Computed values

| formula | system | method | remark | result |
|---|---|---|---|---|
| aqueous-phase reaction of H2O with Ge(GeH₃)₂F-GeH₃ (Ge cluster model) that breaks the Ge-Ge bond | direct pathway with no adduct intermediate, in pure water, 3 extra water molecules treated explicitly | ωB97M-V/SMD//B3LYP-D4 | this method missed its lab check; a lower path may exist; ωB97M-V's barriers for Ge and SiGe are far above those from measured etch rates | gas-phase electronic contribution to ΔG‡ at 25 °C 137.4 kJ/mol; continuum solvation contribution to ΔG‡ at 25 °C -24.5 kJ/mol; ΔZPVE term in ΔG‡ (25 °C) -5.0 kJ/mol; thermal enthalpy term in the activation free energy at 25 °C 0.7 kJ/mol; −TΔS‡ at 25 °C 42.8 kJ/mol |
| α-cristobalite SiO₂(101) at a single-silanol coverage of 4.9 groups/nm² | etch step (*O)3Sn(OH) + HF(g) + H2O(g) → (*O)3SnF + H2O(g) + H2O(g) (HF replacing OH, with H2O as the proton's relay; Sn in place of the reacting Si atom), 1.63 nm² slab model | r²SCAN+rVV10 | the saddle covers only a later part of the step; so low a frequency is only rough | lower bound on the imaginary frequency of the transition state 81 cm^-1 |